Calculated properties

## monoclinic HfO2 [P21/c], Zr on Hf's site, charge -1, spin 1/2, about C1 symmetry, nucleus: Hf with 7 O at 2.06 to 2.25 Å, 3.41 Å from the atom with the most spin
HSE06 results
remark: hardly checked against measurements for such a metal; the orbital term is left out, and may be large; the isotropic part lacks core polarization
¹⁷⁷Hf A-tensor eigenvalue of smallest magnitude: 11.5 MHz
hafnium-177 hyperfine interaction tensor eigenvalue with the middle absolute value: 13.4 MHz
principal component of A(¹⁷⁷Hf) with the largest absolute value: 13.8 MHz